First-principles data

Calculations on Y3LaCa4Te7S in P1 (two dopants in close proximity) with mBEEF (remark: doubtful: it includes the strain energy of another functional's geometry) yield a pair interaction energy E_int (negative values indicate attraction) of -0.162 eV.